Compound	Symmetry	System	Theory	Remark	Result
Cu3Au-type Pt3In	-	-	PBEsol + spin-orbit coupling	-	superconducting critical temperature Tc at μ* = 0.10 0.32 K; superconducting critical temperature Tc at μ* = 0.16 0.00 K
antiperovskite Sr3SbN	Pm-3m, No. 221	-	HSE06 + spin-orbit coupling	-	thermopower S (undoped, T = 600 K) -84 uV/K; thermopower S (undoped, T = 900 K) -85 uV/K
tetragonal B2AsP	P-4m2, No. 115	-	r²SCAN	signs depend on the cell's orientation	Pockels coefficient r13 0.29 pm/V; Pockels coefficient r51 0.28 pm/V
monoclinic gallium(III) telluride (Ga2Te3)	Cc, No. 9	-	HSE06 + spin-orbit coupling	-	conductivity-to-relaxation-time ratio (undoped, most conductive direction, 600 K) 0.00010 ×10¹⁸ per Ω m s; conductivity-to-relaxation-time ratio (undoped, most conductive direction, 900 K) 0.0084 ×10¹⁸ per Ω m s; σ/τ (no doping, second principal direction, T = 600 K) 5.7e-05 ×10¹⁸ per Ω m s; σ/τ (no doping, second principal direction, T = 900 K) 0.0051 ×10¹⁸ per Ω m s; electrical conductivity divided by relaxation time (undoped, third-best conducting axis, 600 K) 3.8e-05 ×10¹⁸ per Ω m s; electrical conductivity divided by relaxation time (undoped, third-best conducting axis, 900 K) 0.0035 ×10¹⁸ per Ω m s
monoclinic copper magnesium indium sulfide Cu2MgIn2S5	Cm, No. 8	-	r²SCAN	signs depend on the cell's orientation	d31 coefficient 2.5 pC/N; d32 coefficient -2.5 pC/N; d33 coefficient 0.0 pC/N; d35 coefficient 1.6 pC/N
orthorhombic magnesium ruthenium hydride Mg2RuH4	Cmcm, No. 63	-	r²SCAN	-	highest LO frequency of the IR-active modes 1909 cm^-1
trigonal barium strontium sulfide BaSr2S3	P-3m1, No. 164	-	r2SCAN+rVV10	without LO-TO splitting	highest Γ-point phonon frequency 262 cm^-1
monoclinic LaScGe2O7	C2, No. 5	at 300 K	r²SCAN	-	κL along a in a single 100 nm grain 3.1 W m⁻¹ K⁻¹; κL ∥ b (within one 100 nm grain) 2.2 W m⁻¹ K⁻¹; lattice thermal conductivity along the c axis within a single 100 nm grain 3.0 W m⁻¹ K⁻¹